At the revPBE+D3(BJ) level, a Ge-on-Ga substitution (Ge_Ga) in ordered Ga0.5Al0.5P (space group P-4m2) (substitution level 1/8) (remark: doubtful: it includes the strain energy of another functional's geometry) shows an energy of substitution of 1.67 eV. At the LAK level, ordered Hf1.5Zr0.5N (space group Amm2) shows a near-Fermi-level density of states (DOS, window half-width ≈ 0.4 eV) of 0.381 states/eV per atom. According to DFT-LDA, a neutral interstitial H atom (H_i) in Ga3AsSb2 (space group P3m1) (24-atom cell, chemical potentials of the pure elements) (remark: doubtful: it includes the strain energy of another functional's geometry) has a defect formation enthalpy ΔHf of 0.87 eV. According to DFT-LDA, HfTiSiGe (space group Pmmm) has a near-Fermi-level density of states (DOS, window half-width ≈ 0.4 eV) of 0.599 states/eV per atom. According to DFT (PBE), NbP (niobium phosphide) (space group P6_3/mmc) has a near-Fermi-level density of states (DOS, window half-width ≈ 0.4 eV) of 0.413 states/eV per atom. At the HSE06+D3(BJ) level, CuAuLi4Sb2(11-20) (space group R3m) (11.3 Å thick film) shows a computed energy band gap of 0.42 eV. According to DFT (PBE), a thin film exposing the (110) face of InSb (indium(III) antimonide) (thickness ~9 Å, P replacing the outermost Sb atoms) has a CBM depth below vacuum of 4.41 eV. At the DFT-LDA level, the (11-20) surface of SrMg2N2 (space group P-3m1) (3.6 Å film) shows a computed energy band gap of 0.51 eV. According to DFT-LDA, an Ag-on-Na substitution (Ag_Na) in ordered Rb0.5Na0.5HO (space group Pm) (substitution level 1/6) (remark: doubtful: it includes the strain energy of another functional's geometry) has an energy of substitution of 1.70 eV. According to DFT (PBE), Li3Ag5 (space group P3m1) has a near-Fermi-level density of states (DOS, window half-width ≈ 0.4 eV) of 0.322 states/eV per atom. At the r2SCAN meta-GGA level, ordered Hg0.4Zn0.6S0.8Se0.2(11-20) (space group R3m) (7.9 Å thick film) shows an ionisation energy of 6.06 eV. According to MACE-MPA-0 (machine-learned potential), Cd2MgO3 (space group P3m1) has a volume per atom of 15.4 A^3/atom. According to SCAN, a Sb-on-Te substitution (Sb_Te) (site 1 of 4) in ordered W0.5Mo0.5Te2 (space group P2_1/m) (with 6.25% antimony) has a near-Fermi-level density of states (DOS, window half-width ≈ 0.4 eV) of 0.281 states/eV per atom. According to SevenNet-l3i5 (machine-learned potential), AgCo2Ir (space group Pmmm) has a formation energy of 0.31 eV/atom. At the optB88-vdW level, SnGeS2Se2 (space group P21/m) shows a computed energy band gap of 0.32 eV. At the optB88-vdW level, a neutral missing Sb atom (V_Sb) (site 3 of 3) in Al6P2AsSb3 (space group Pmm2) (48 atoms/cell) shows a total magnetization of the cell of 0.966 μB and a maximum site-projected spin moment of 0.235 μB.